Computed values

one-shot HSE06 on r2SCAN+rVV10 orbitals and geometries predicts that an isolated ZrO2(111) slab of 5 cation planes built from the cubic P-43m phase (in-plane lattice relaxed, with areas as cut, bare, held to its symmetry) (remark: this method missed its lab check; keeps its phase only while its symmetry is held; the k-mesh can miss a band edge) has an ionization energy (IE) from the bulk VBM to the higher of the two faces' vacuum levels of 8.49 eV and an ionization energy (IE) from the bulk VBM to the lower of the two faces' vacuum levels of 8.39 eV.
one-shot HSE06 on r2SCAN+rVV10 orbitals and geometries gives a free-standing (001) slab of tetragonal (P42/nmc) Hf0.5Zr0.5O2 with 6 cation layers (indexed with a = 3.6 Å, b = 3.6 Å, c = 5.2 Å, alternating Hf/Zr layers, coverage of 2 HF per 26 Å² surface cell on each side) (remark: this method missed its lab check; it may have no barrier to the lower form; sensitive to the arrangement of H; only metastable; the k-mesh can miss a band edge) an IE from the bulk valence band edge (two-face mean) of 8.74 eV.
r2SCAN+rVV10 predicts that an unsupported 3-cation-layer (111) slab cleaved from ferroelectric o-HfO2 (Pca21) (polar c axis, bare surfaces) (remark: not checked against measurements; the k-mesh can miss a band edge) has an ionisation potential at the positive polar surface of 6.06 eV, a VBM depth below the vacuum level of the negative polar face of 7.25 eV, a χ (P⁺ surface) of 2.22 eV, an EA (negative polar face) of 3.41 eV and a calculated VBM–CBM gap (counting any surface states) of 3.84 eV.